Calculated properties

Task: estimate the HSE06 result for a substitutional B impurity at the Si site paired with the Cu interstitial in α-quartz silica [#154] (charge -1, spin 1/2, about C2 symmetry, nucleus: Cu with 2 O at 2.07 Å and 1 Si at 2.34 Å, part of the defect and with the most spin) (remark: transition-metal guests' couplings missed their lab check; this charge is never the stable one; much of the isotropic part may be the PAW potential's error; the orbital term is left out, and may be large).
Answer: ⁶³Cu principal hyperfine coupling constant (smallest in magnitude) 3173 MHz, ⁶³Cu principal hyperfine coupling constant (intermediate in magnitude) 3185 MHz, principal copper-63 hyperfine component of greatest magnitude 3285 MHz and core-polarization contribution to the isotropic hyperfine coupling constant of ⁶³Cu 24.4 MHz

Q: What does HSE06 give for a substitutional Cu impurity at the Ga site in β-gallium oxide (charge -1, spin 1/2, on the Ga site with 6 O at a mean 2.00 Å, about C1 symmetry, nucleus: Cu with 6 O at 1.95 to 2.25 Å, part of the defect and with the most spin) (remark: transition-metal guests' couplings missed their lab check; much of the isotropic part may be the PAW potential's error; the orbital term is left out, and may be large)?
A: The ⁶³Cu principal hyperfine coupling constant (smallest in magnitude) is 380 MHz, the ⁶³Cu principal hyperfine coupling constant (intermediate in magnitude) is -398 MHz, the principal copper-63 hyperfine component of greatest magnitude is -649 MHz and the core-polarization contribution to the isotropic hyperfine coupling constant of ⁶³Cu is -248 MHz.

Task: estimate the HSE06 result for Cu on Hf's site in HfZrO4 [Pc] (polar orthorhombic phase, Hf and Zr in alternate (001) planes, charge +2, spin 3/2, about C1 symmetry, nucleus: Cu with 4 O at 1.80 to 1.87 Å, part of the defect, 2.78 Å from the atom with the most spin) (remark: transition-metal guests' couplings missed their lab check; a lower, rearranged state exists).
Answer: ⁶³Cu principal hyperfine coupling constant (smallest in magnitude) -2.74 MHz, ⁶³Cu principal hyperfine coupling constant (intermediate in magnitude) -6.02 MHz, principal copper-63 hyperfine component of greatest magnitude -6.90 MHz and core-polarization contribution to the isotropic hyperfine coupling constant of ⁶³Cu -0.20 MHz

Task: estimate the HSE06 result for a substitutional Cu impurity at the Si site in disilicon dinitride oxide (Si2N2O) [#36] (charge -2, spin 1/2, about C1 symmetry, nucleus: Cu with 1 O at 1.85 Å and 3 N at 1.89 to 2.02 Å, part of the defect and with the most spin) (remark: transition-metal guests' couplings missed their lab check; much of the isotropic part may be the PAW potential's error; the orbital term is left out, and may be large).
Answer: ⁶³Cu principal hyperfine coupling constant (smallest in magnitude) -158 MHz, ⁶³Cu principal hyperfine coupling constant (intermediate in magnitude) 340 MHz, principal copper-63 hyperfine component of greatest magnitude -607 MHz and core-polarization contribution to the isotropic hyperfine coupling constant of ⁶³Cu -227 MHz

Task: estimate the HSE06 result for a substitutional Cu impurity at the Zn site paired with a Zn-site vacancy in zinc oxide (ZnO) (charge +1, spin 2, about C1 symmetry, nucleus: Cu with 4 O at 1.82 to 1.94 Å, part of the defect and with the most spin) (remark: transition-metal guests' couplings missed their lab check; the ground state is unsure; sensitive to the k-mesh; much of the isotropic part may be the PAW potential's error; the orbital term is left out, and may be large).
Answer: ⁶³Cu principal hyperfine coupling constant (smallest in magnitude) -91.5 MHz, ⁶³Cu principal hyperfine coupling constant (intermediate in magnitude) -121 MHz, principal copper-63 hyperfine component of greatest magnitude -165 MHz and core-polarization contribution to the isotropic hyperfine coupling constant of ⁶³Cu -73.8 MHz

Q: What does HSE06 give for a substitutional Cu impurity at the Ti site in anatase (titanium dioxide) (charge +1, spin 2, about Cs symmetry, nucleus: Cu with 6 O at 1.94 to 2.04 Å, part of the defect and with the most spin) (remark: transition-metal guests' couplings missed their lab check; a lower, rearranged state exists; much of the isotropic part may be the PAW potential's error; the orbital term is left out, and may be large)?
A: The ⁶³Cu principal hyperfine coupling constant (smallest in magnitude) is -153 MHz, the ⁶³Cu principal hyperfine coupling constant (intermediate in magnitude) is -162 MHz, the principal copper-63 hyperfine component of greatest magnitude is -170 MHz and the core-polarization contribution to the isotropic hyperfine coupling constant of ⁶³Cu is -83.4 MHz.